First-principles data

According to DFT-r2SCAN, Au4Mn in I4/m has a shear modulus of 32 GPa and a Young's modulus of 89 GPa.

At the DFT-r2SCAN level, Y2Hf2O7 (yttrium hafnate) in Cmcm shows a magnetic moment of 0.00 μB/atom.

According to DFT-r2SCAN, FeMnTi in Cmcm has a volume of 13.4 Å³/atom.

At the DFT-r2SCAN level, UBaRa2O6 in P1 shows a shear modulus of 20 GPa and a Young's modulus of 56 GPa.

At the DFT-PBE level, Ca2PN3 in Cmc2_1 shows a density of 3.03 g/cm³ and a cohesive energy of 4.88 eV/atom.

According to DFT-r2SCAN, ScRe3B4 in P63/m (no spin) has a density of 12.60 g/cm³, a cohesive energy of 6.89 eV/atom and a states at Fermi level of 0.232 per eV per atom.

At the r2SCANh level, BaHfB2O6 in R-3m shows a calculated band gap of 5.84 eV.

At the r2SCAN+rVV10 level, HgTlCsF6 in Pmmm (without spin polarization) shows a bulk modulus of 29 GPa.